Simulation summary

Crystal  Case  Functional  Remark  Result
gas-phase reaction Si(CH3)3(OH) → Si(CH2)(CH3)2(OH) + H  -  ωB97M-V//PBE0-D3(BJ)  not checked against measurements  enthalpy of reaction at 298 K 424.1 kJ/mol
amorphous Ta2O5 with 4.7 OH/nm²  reaction O-H* + Ta(NMe2)5 → O-Ta(NMe2)4* + HNMe2 (first ligand exchange), 1.27 nm² simulation cell  rev-vdW-DF2//r²SCAN+rVV10  not checked against measurements; one patch of a glass that a learned potential made  adsorption energy prior to reaction, negative for binding -1.09 eV; E(separated products) − E(separated reactants) -1.56 eV; E_rxn at the most stable site found (separated products vs. separated reactants) -1.67 eV; reaction energy ΔE, separated reactants → adsorbed products (before desorption) -2.43 eV; product desorption energy 0.86 eV
one added water molecule (whole or as two hydroxyls) in amorphous InGaZnO4 of low density (4.75 g/cm³)  at a site beside a void where it rests at charge 0 as two hydroxyls, with O bonded to Zn at 2.08 Å, In at 2.22 Å, Zn at 2.23 Å, and O bonded to Zn at 2.01 Å, In at 2.36 Å, In at 2.37 Å, Fermi level at the conduction band minimum, against water vapour  HSE06 (relaxed in HSE06)  a learned potential made the glass; not checked against measurements, and a related check on crystals missed; without dispersion; one site in one model  formation energy at charge 0 -1.48 eV
the gas-phase dissociation SnF(NH2) → SnF + NH2  -  ωB97M-V//ωB97X-D3(BJ)  not checked against measurements  ΔE_diss(0 K) 3.33 eV